Calculated properties

We ran r2SCAN+rVV10 on MoO2Br2 adsorbed on a full inhibitor layer of (dimethylamino)trimethylsilane (bound by SiMe3(NMe2) → SiC5H14N* + ½ H2; 2.0 per nm²) on bare W(110) surface (1.48 nm² supercell) (remark: not checked against measurements) and found that its E<sub>ads</sub> of the molecule (negative = bound) is -4.67 eV.
When H2O adsorbed on a full inhibitor layer of 1,3-dimethylimidazol-2-ylidene (bound by IMe → C5H7N2* + ½ H2; 3.4 per nm²) on bare Cu(111) surface (1.48 nm² supercell) is calculated with transition-state theory on rev-vdW-DF2//r2SCAN+rVV10 (remark: r2SCAN+rVV10 missed its lab check on layers' densities and losses), the activation energy of non-dissociative desorption at 250 °C (Arrhenius) is 0.31 eV, the base-10 logarithm of the rate constant for desorption of the intact molecule in s⁻¹ at 150 °C is 11.1, the base-10 logarithm of the rate constant for desorption of the intact molecule in s⁻¹ at 250 °C is 11.9, the base-10 logarithm of the rate constant for desorption of the intact molecule in s⁻¹ at 350 °C is 12.3 and the base-10 logarithm of the rate constant for desorption of the intact molecule in s⁻¹ at 450 °C is 12.6.
When tricarbonyl(trimethylenemethane)ruthenium adsorbed on a full inhibitor layer of butanethiol (bound by BuSH + OH* → C4H9S* + H2O; 3.3 per nm²), less one molecule per cell, on amorphous HfO2 with 6.7 OH per nm² (1.19 nm² cell) is calculated with r2SCAN+rVV10 (remark: not checked against measurements; one patch of a glass that a learned potential made), the E<sub>ads</sub> of the molecule (negative = bound) is -0.68 eV.
We ran r2SCAN+rVV10 on the reaction MoCl5 → MoCl5* (in which the surface's Si-Si bond parts) on Si(100)-(2×1) surface with one NH<sub>2</sub> and one H per dimer and all NH<sub>2</sub> groups aligned on one side of the row (1.18 nm² supercell) and found that its Cl–Si separation at the saddle point for the bond that forms is 2.31 angstrom, its transition-state distance of the cleaved Si-Si bond is 2.94 angstrom and its lower limit of the transition-state imaginary frequency is 133 cm⁻¹.
We ran rev-vdW-DF2//r2SCAN+rVV10 on the reaction MoCl5 → MoCl4* + Cl* at a full inhibitor layer of aniline (bound by aniline → C6H6N* + ½ H2; 4.0 per nm²) on 0.25 ML O(hcp)/Ru(0001) in the (2×2) phase (1.76 nm² supercell) (remark: not checked against measurements; the top may be a constrained point on the way into the layer) and found that its transition-state energy relative to the separated reactants is -0.55 eV and its E<sub>TS</sub>(inhibited) − E<sub>TS</sub>(uninhibited), each at its best site is 2.94 eV.
We ran HSE06-D3(BJ)//r2SCAN+rVV10 on the reaction [C4H9S]* + Ru(tmm)(CO)3 → [C4H9S]Ru(tmm)(CO)2* + CO (Ru(tmm)(CO)3 = tricarbonyl(trimethylenemethane)ruthenium) at a full inhibitor layer of butanethiol (bound by BuSH + OH* → C4H9S* + H2O; 4.1 per nm²), less one molecule per cell, on amorphous MoO<sub>3</sub> with 4.1 OH/nm² (model of the native oxide on Mo) (1.46 nm² supercell) (remark: not checked against measurements; one patch of a glass that a learned potential made) and found that its reaction energy from the separated reactants to the adsorbed products is 0.44 eV and its net reaction energy with reactants and products at infinite separation is 0.28 eV.
When the reaction N-H* + Ru(EtCp)2 → N-Ru(EtCp)* + EtCpH (Ru(EtCp)2 = bis(ethylcyclopentadienyl)ruthenium) at a full inhibitor layer of pinacolborane (bound by HBpin + H* → BC6H12O2* + H2; 1.7 per nm²) on amorphous Si<sub>3</sub>N<sub>4</sub> surface with 4.3 NH<sub>2</sub> nm⁻² and 4.3 NH nm⁻² (at a gas pressure of 10 Pa, in a 1.16 nm² simulation cell) is calculated with transition-state theory on ωB97M-V//r2SCAN+rVV10 (remark: not checked against measurements; its edge-sharing tetrahedra may be unusually reactive; one patch of a glass that a learned potential made; the slab has a lower form; with estimated vibrations), the Arrhenius E<sub>a</sub> of the reaction from the adsorbed state at 250 °C is 2.89 eV, the log10 of the surface reaction rate constant relative to the adsorbed state, k in s⁻¹, T = 250 °C is -14.9, the log10 of the reverse rate constant in s⁻¹ at 250 °C is 8.2, the Arrhenius activation energy for product desorption into the gas phase at 250 °C is 1.03 eV, the common logarithm of k<sub>des</sub> in s⁻¹ for the volatile product at 250 °C is 8.5 and the log10 of the reaction probability at 250 °C is -25.7.
We ran r2SCAN+rVV10 on H2 adsorbed on amorphous TiO2 with 4.1 OH per nm², carrying the product of Mo(C6H6)2 → Mo(C6H6)* + C6H6 (1.46 nm² cell) (remark: one patch of a glass that a learned potential made; the precursor's own reaction is doubtful) and found that its supercell dipole moment change due to adsorption, positive when the positive end points to the vacuum is -0.09 e Å, its shift in the adsorption energy due to zero-point vibrations is 0.16 eV and its entropy of adsorption in the harmonic approximation at 250 °C and 1 bar is -124 J/(mol K).